{"formula": "(100) Al3In2N5 surface", "sg": "#5", "case": "7.3-Å-thick slab", "xc": "HISS", "computed E_g [eV]": 1.94}
{"formula": "(010) ZnZr2Si surface", "sg": "#38", "case": "7.6-Å-thick slab", "xc": "DFT (PBEsol)", "computed E_g [eV]": 0.00}
{"formula": "(100) BiIn3Se surface", "sg": "#11", "case": "13.0-Å-thick slab", "xc": "HISS+SOC", "computed E_g [eV]": 0.00}
{"formula": "SrO (strontium oxide)", "sg": "#136", "xc": "HSE06 hybrid DFT", "computed E_g [eV]": 3.64, "experimental value": "SrO (Fm-3m): band gap 5.8 eV"}
{"formula": "(100) CoSrSi surface", "sg": "#129", "case": "3.9-Å-thick slab", "xc": "HSE06 hybrid DFT", "computed E_g [eV]": 0.00}
{"formula": "Be4Si3GeP2Sb2As4", "sg": "#1", "xc": "HSE06 hybrid DFT", "computed E_g [eV]": 0.69}
{"formula": "La2AsSb", "sg": "P4/mmm", "case": "(110) surface, 12.6 Å film", "xc": "HSE06 hybrid DFT", "computed E_g [eV]": 0.00}
{"formula": "(101) Ta4HfSi3 surface", "sg": "#140", "case": "4.5-Å-thick slab", "xc": "HSE06 hybrid DFT", "computed E_g [eV]": 0.00}
{"formula": "PbS2", "sg": "Pnnm", "case": "(100) surface, 10.8 Å film", "xc": "GW (G0W0 from r2SCAN)", "computed E_g [eV]": 1.59}
{"formula": "Pd5Y2Ge2", "sg": "#123", "xc": "HSE06 hybrid DFT", "computed E_g [eV]": 0.00}
{"formula": "ScGa3Y2N6", "sg": "#5", "xc": "M05", "computed E_g [eV]": 3.39}
{"formula": "Cu4W", "sg": "#12", "xc": "HSE06 hybrid DFT", "computed E_g [eV]": 0.00}
{"formula": "BiNiSr2O6", "sg": "#139", "xc": "PBEsol+DMFT", "computed E_g [eV]": 0.00}
{"formula": "ThAu2Si2", "sg": "I4/mmm", "case": "(100) surface, 6.5 Å film", "xc": "HSE06 hybrid DFT", "computed E_g [eV]": 0.00}
{"formula": "(100) Al3In2P2As3 surface", "sg": "#5", "case": "9.1-Å-thick slab", "xc": "HSE06 hybrid DFT", "computed E_g [eV]": 1.66}
{"formula": "(110) Pt2Nb surface", "sg": "#139", "case": "11.9-Å-thick slab", "xc": "HSE06 hybrid DFT", "computed E_g [eV]": 0.00}